Computed values

Crystal & Space group & System & Method & Result \\
\hline
Hf2Ta4C5 & #12 & - & r²SCAN+rVV10 & near-Fermi-level density of states (DOS, window half-width ≈ 0.4 eV) 0.295 states/eV per atom \\
RuCo2CuAl4 & #12 & - & AM05 & near-Fermi-level density of states (DOS, window half-width ≈ 0.4 eV) 0.419 states/eV per atom \\
La2Ni4AlP3 & #115 & Zn-for-Al substitution, 1 in 4 & optB88-vdW & near-Fermi-level density of states (DOS, window half-width ≈ 0.4 eV) 0.591 states/eV per atom \\
Y7TaIr6Au2 & Imm2 & far pair & r²SCAN+SOC & near-Fermi-level density of states (DOS, window half-width ≈ 0.4 eV) 0.551 states/eV per atom \\
SrMg4Zn & Pmma & neutral Mg-on-Sr antisite, 48-atom cell & r²SCAN+rVV10+SOC & near-Fermi-level density of states (DOS, window half-width ≈ 0.4 eV) 0.443 states/eV per atom \\
HfTa3V4C8 & #6 & Mo-for-vanadium substitution (site 2 of 4), 1 in 8 & r²SCAN+SOC & near-Fermi-level density of states (DOS, window half-width ≈ 0.4 eV) 0.408 states/eV per atom \\
Mg2Rh3In & #65 & neutral antisite Mg on the Rh sublattice (next to 2 In and 6 Mg), 54-atom cell & GGA-PBEsol & near-Fermi-level density of states (DOS, window half-width ≈ 0.4 eV) 0.431 states/eV per atom \\
TiHf2NbO8 & #65 & neutral Li interstitial defect, 24-atom cell & GGA-PBEsol & near-Fermi-level density of states (DOS, window half-width ≈ 0.4 eV) 0.393 states/eV per atom; spin polarisation of the electronic states near the Fermi level 48.29 %; total magnetic moment per cell 2.95 Bohr magnetons; maximum atom-resolved spin moment 0.478 Bohr magnetons \\
Ag2Cu2Al & #156 & - & HISS & near-Fermi-level density of states (DOS, window half-width ≈ 0.4 eV) 0.214 states/eV per atom \\
VO & #129 & neutral vacancy on the vanadium sublattice, 32-atom cell & GGA-PBEsol & near-Fermi-level density of states (DOS, window half-width ≈ 0.4 eV) 0.541 states/eV per atom; spin polarisation of the electronic states near the Fermi level 4.76 %; total magnetic moment per cell 2.182 Bohr magnetons; maximum atom-resolved spin moment 1.564 Bohr magnetons \\
NbAgGa2 & P4/mmm & Ge substituting for Ga, 1 in 16 & SOGGA & near-Fermi-level density of states (DOS, window half-width ≈ 0.4 eV) 0.377 states/eV per atom \\
Co5Ni2Ge4 & #156 & neutral antisite Ge on the Co sublattice (next to 1 Co, 6 Ge and 4 Ni), 33-atom cell & r²SCAN & near-Fermi-level density of states (DOS, window half-width ≈ 0.4 eV) 0.626 states/eV per atom; spin polarisation of the electronic states near the Fermi level -31.59 %; total magnetic moment per cell 14.07 Bohr magnetons; maximum atom-resolved spin moment 1.888 Bohr magnetons \\